Computed values

Q: What does r2SCAN meta-GGA give for CdZn2SeTe2 [P3m1]?
A: The elastic constant C13 is 30.86 GPa, the elastic constant C33 is 94.15 GPa, the elastic constant C44 is 18.25 GPa, the Poisson's ratio (Hill average) is 0.313, the longitudinal speed of sound in a polycrystal is 3.696 km/s and the transverse speed of sound in a polycrystal is 1.927 km/s.

Q: What does PET-OMat-S (machine-learned potential) give for Al$_{6}$RuCu$_{5}$ [Cmmm, No. 65]?
A: The bulk modulus is 131 GPa.

Q: What does DFT (PBEsol) give for AlCu$_{2}$BS$_{4}$ [Fmm2, No. 42]?
A: The onset of strong absorption (10 per μm) is 2.820 eV, the reflectance at 589 nm is 27.04 %, the refractive index at 589 nm is 3.160, the extinction coefficient at 589 nm is 0.135, the refractive index at 193 nm is 2.492 and the extinction coefficient at 193 nm is 1.936.

Task: estimate the PET-OMAD-S (machine-learned potential) result for CdK$_{2}$Cs$_{2}$AsP [R$\bar{3}$m, No. 166] (R$\bar{3}$m configuration, 100% heteroatomic pairs).
Answer: shear modulus (Hill average) 5.56 GPa, Young's modulus (Hill average) 14.81 GPa, highest zone-centre vibration of the computed cell 348.0 cm⁻¹, energy relative to the R3m order -0.162 meV/atom, Poisson's ratio (Hill average) 0.331 and longitudinal speed of sound in a polycrystal 2.584 km/s

Task: estimate the GW (G0W0 from r²SCAN) result for AuCl$_{3}$ [P2$_{1}$/c, No. 14] ([100] axis strained uniaxially by -0.5%).
Answer: calculated smallest direct gap 3.682 eV

Q: What does MACE-MPA-0 (machine-learned potential) give for Al$_{4}$ZnAs$_{4}$Te [R3m, No. 160] (at the lattice parameters of ZnAl$_{4}$As$_{4}$Se)?
A: The elastic constant C44 is 25.98 GPa, the Poisson's ratio (Hill average) is 0.345, the longitudinal speed of sound in a polycrystal is 5.521 km/s, the transverse speed of sound in a polycrystal is 2.684 km/s and the elastic Debye temperature is 313.9 K.

Task: estimate the MS2 result for WCa$_{3}$O$_{6}$ [P2$_{1}$/c, No. 14] ([100] axis strained uniaxially by +1.2%).
Answer: electron effective mass 1.13 electron masses

Q: What does DFT (PBEsol) give for Ag$_{6}$Au$_{2}$V [C2/m, No. 12] (remark: not the ground state)?
A: The volume is 16.5 Å³ per atom.

Q: What does SOGGA give for NiFe$_{3}$ [Immm, No. 71] (external pressure of 4 GPa)?
A: The calculated band gap is 0.00 eV.

Task: estimate the r²SCAN+rVV10 result for pyrite PtN$_{2}$ (under biaxial strain of -1% in the (111) plane).
Answer: hole mass (harmonic mean over directions) 0.272 m_e, energy relative to the unstrained cell 3.322 meV/atom and mean in-plane stress, positive in tension -5.622 GPa

Q: What does rMS-RPBEl give for ordered MgS$_{0.25}$Te$_{0.75}$ [R3m, No. 160]?
A: The hole mass (harmonic mean over directions) is 0.534 m_e.

Task: estimate the TM result for InAu$_{5}$Pd$_{6}$ [P2/m, No. 10] (at the lattice parameters of Pd$_{6}$Au$_{5}$Ag).
Answer: calculated band gap 0.00 eV